Simulation summary

With vdW-DF2, we obtain for W3S4Se2 in P3m1, #156 a calculated energy gap of 0.93 eV.
Calculations on As2SeS2O2 in C2/c with r2SCAN+D3(BJ) yield a mean radius of the first coordination shell around the arsenic site of 2.359 Å.
Calculations on Sc4AuAg2Cd in R-3m, #166 (+2% uniaxial strain along [0001]) with HSE yield an average DOS within approximately ±0.2 eV of the Fermi level of 0.546 states/eV per atom.
Calculations on Fe2CoPt2Ni3 in Pmmm, #47 with GGA-PBEsol yield an average DOS within approximately ±0.2 eV of the Fermi level of 0.679 states/eV per atom, a DOS spin polarization near E_F of -44.38 % and a maximum spin magnetic moment on a single atom of 2.918 μB.
With PET-OMat-S (machine-learned potential), we obtain for a freestanding sheet of ordered W0.5Mo0.5O3 (+0.8% biaxial strain in its plane) an energy difference ΔE with respect to the unstrained lattice of 1.674 meV/atom and a mean normal membrane stress (tension positive) of 1.822 N/m.
With GGA-PBEsol, we obtain for TiFe2In in P4/mmm an a of 4.151 Å, a c-axis length of 3.133 Å, a D_calc of 8.441 g/cm3 and an avg. NN distance r_NN of 2.600 Å.
With DFT-LDA, we obtain for ZrTiVN3 in P3m1, #156 (-4.5% biaxial strain in the (11-20) plane) a mean atomic volume of 9.2 A^3/atom.
With GGA-PBEsol, we obtain for MnFe2Al3 in Cmmm, #65 (at 6 GPa) an a of 3.981 Å, a unit-cell edge length b of 12.02 Å, a c-axis length of 2.883 Å, a D_calc of 5.961 g/cm3, an avg. NN distance r_NN of 2.435 Å and a minimum distance from Mn to its nearest neighbors of 2.458 Å.
With HSE, we obtain for mu-Nb6Fe7 in R-3m an average DOS within approximately ±0.4 eV of the Fermi level of 0.549 states/eV per atom, a DOS spin polarization near E_F of 39.44 % and a maximum spin magnetic moment on a single atom of 3.097 μB.
With SevenNet-l3i5 (machine-learned potential), we obtain for CrRh6Ag in P4/mmm, #123 (remark: without LO-TO splitting) an ω_max(Γ) of 224 cm^-1.
Calculations on Co2Al2Si in P-3m1, #164 with mBEEF yield a mean atomic volume of 12.5 A^3/atom.
Calculations on InVF6 in Fm-3m with AM05 yield a total magnetic moment per atom of 0.25 Bohr magnetons per atom.
With r²SCAN, we obtain for PbN3Br in P21/m, #11 an onset of the high-absorption region (α ≥ 10/μm) of 3.390 eV, a R at 589 nm of 19.72 %, an index of refraction at 589 nm of 2.598, an absorption index k at 589 nm of 0.000, an index of refraction at 193 nm of 1.572 and an absorption index k at 193 nm of 1.740.
With HSE, we obtain for MgCd5Te6 in P3m1, #156 (on the lattice of MgZn5Te6) a calculated energy gap of 2.31 eV.
Calculations on SeO2 in Pmc21, #26 (+1.5% biaxial strain in the (100) plane, other dimensions held) with TASK yield a calculated minimum direct energy gap of 5.001 eV.
Calculations on KCu4S3 in P4/mmm, #123 (-2% biaxial strain in the (001) plane) with MS-PBEl yield an average DOS within approximately ±0.2 eV of the Fermi level of 0.445 states/eV per atom.
With HSE, we obtain for CuIn5 in P4/mmm, #123 (-4.5% biaxial strain in the (100) plane, other dimensions held) an average DOS within approximately ±0.2 eV of the Fermi level of 0.367 states/eV per atom, an energy difference ΔE with respect to the unstrained lattice of 37.40 meV/atom and an avg. in-plane stress (+ = tension) of -6.052 GPa.
Calculations on TaVMoGa4 in I-4m2, #119 with HSE (remark: doubtful: the average over energy may be far from the value at the Fermi level itself, and can even change the other way) yield an average DOS within approximately ±0.2 eV of the Fermi level of 0.460 states/eV per atom.
Calculations on RuCuC5N6O in I4mm, #107 with DD-RSH-CAM yield a maximum spin magnetic moment on a single atom of 0.880 μB and a median of the optical transition energies of 12.51 eV.
Calculations on K3AuS2 in R32, #155 with r²SCAN (remark: doubtful: the cell is unstable against strain in DFT) yield an elastic constant C11 of 20.16 GPa, an elastic constant C12 of 17.62 GPa, an elastic constant C13 of 12.93 GPa, an elastic constant C33 of 25.03 GPa and an elastic constant C44 of -4.94 GPa.
With GGA-PBEsol, we obtain for MgPd5Cd2 in I4/mmm a K_0 of 144 GPa.
With r²SCAN, we obtain for Ti2CrPt9 in P4/mmm, #123 (-1% biaxial strain in the (110) plane) a total magnetic moment per atom of 0.28 Bohr magnetons per atom.
Calculations on Na2MgH4 in I4/mmm, #139 with MACE-MPA-0 (machine-learned potential) yield an elastic constant C44 of 22.97 GPa, a Poisson's ratio (Hill) of 0.244, a longitudinal sound velocity v_l (polycrystalline) of 7.078 km s⁻¹, a transverse sound velocity v_t of the polycrystalline aggregate of 4.117 km s⁻¹ and a Debye characteristic temperature from elastic data of 586.6 K.
With MACE-MPA-0 (machine-learned potential), we obtain for MgSc2N in P63/mmc, #194 a lowest zone-centre optic mode frequency (negative when imaginary) of 27.86 cm^-1.
With MACE-MPA-0 (machine-learned potential), we obtain for Ta11Mo in Cmmm, #65 (remark: without LO-TO splitting) an ω_max(Γ) of 170 cm^-1.
With GGA-PBEsol, we obtain for MnRu2Ga in R-3m (+1.5% biaxial strain in the (10-10) plane) a total magnetic moment per atom of 0.00 Bohr magnetons per atom.
Calculations on SnGe4Pb7 in P3m1, #156 with TASK yield an average DOS within approximately ±0.4 eV of the Fermi level of 0.486 states/eV per atom.
With GGA-PBEsol, we obtain for In2Ga3As2Sb3 in R3m, #160 (+0.8% biaxial strain in the (0001) plane) an energy difference ΔE with respect to the unstrained lattice of 1.134 meV/atom and an avg. in-plane stress (+ = tension) of 0.851 GPa.
With MACE-MPA-0 (machine-learned potential), we obtain for RuCo2IrRh2Al6 in Pmm2 (Pmm2 order with 33% unlike pairs) a mean atomic volume of 13.0 A^3/atom.
Calculations on fcc Ir (+1.5% biaxial strain in the (110) plane) with GGA-PBEsol yield an average DOS within approximately ±0.2 eV of the Fermi level of 0.939 states/eV per atom, an average v_F of 7.682 10⁵ m/s, an energy difference ΔE with respect to the unstrained lattice of 15.87 meV/atom and an avg. in-plane stress (+ = tension) of 11.64 GPa.
Calculations on ThCr2Ge2 in I4/mmm, #139 (at 2.5 GPa) with GGA-PBEsol yield a change in cell volume of -1.951 %.
With GGA-PBEsol, we obtain for Co3Cu2AgSb6 in R-3, #148 a mean atomic volume of 18.1 A^3/atom.